DFT results

Q: What does AM05 give for vanadium replacing molybdenum in Tl2MoO4 (C2, no. 5) (1 out of 4)?
A: The M_tot per cell is 0.999 μB and the highest spin magnetic moment among all atomic sites is 0.305 μB.

Task: estimate the HSE06 hybrid DFT result for a neutral missing aluminum atom (VAl) (next to 8 Al and 4 Ta) in TaCuAl6 (P4/mmm, no. 123) (32 atoms per supercell).
Answer: N(E) within ~0.4 eV of EF 0.411 states/eV per atom

Task: estimate the DFT (PBEsol) result for a neutral O interstitial in Pt4CuAl7 (R3m) (48-atom cell).
Answer: N(E) within ~0.4 eV of EF 0.381 states/eV per atom

Task: estimate the DFT (PBEsol) result for lutetium replacing molybdenum (LuMo) (site 1 of 2) in MoN (P6_3/mmc, no. 194) (1 out of 16).
Answer: substitution energy E_sub -1.82 eV

Task: estimate the r2SCAN+SOC result for the (100) surface of TaNb2Ru5 (Pbam, no. 55) (5.4 Å thick film).
Answer: N(E) within ~0.2 eV of EF 1.057 states/eV per atom

Q: What does r2SCAN meta-GGA give for a neutral missing gallium atom (VGa) (site 2 of 5) in ordered BaIn0.5Ga3.5 (P-4m2, no. 115) (30 atoms per supercell)?
A: The N(E) within ~0.4 eV of EF is 0.273 states/eV per atom.

Task: estimate the DFT (PBEsol) result for La4Y4Bi3Sb (I4mm, no. 107).
Answer: vL (polycrystal) 3.638 km/s, vt (polycrystal) 2.021 km/s and elastic Debye temperature θD 213.2 K

Task: estimate the r2SCAN+D3(BJ) result for the (11-20) surface of FrKCl2 (R-3m, no. 166) (11.7 Å thick film).
Answer: E_vac − E_CBM 1.07 eV

Q: What does MACE-MPA-0 (machine-learned potential) give for Mn3Ru2CoAs3 (Amm2, no. 38)?
A: The enthalpy of formation is -0.22 eV per atom.

Q: What does AM05 give for NiAu4 (I4/m, no. 87)?
A: The N(E) within ~0.2 eV of EF is 0.519 states/eV per atom.

Task: estimate the DFT (PBEsol) result for aluminum replacing iron (Al_Fe) in VFeIrRh (I-4m2, no. 119) (1 out of 8) (remark: doubtful).
Answer: cell length a 3.813 angstrom, unit-cell parameter c 7.126 angstrom, average distance from the dopant site to its 12 nearest neighbors 2.676 angstrom and atomic volume change ΔΩ/Ω0 0.691 %

As measured, ZnTe (F-43m) has a band gap of 2.26 eV (bulk).
Q: What does WC give for cubic ZnTe?
A: The calculated E_gap is 1.20 eV.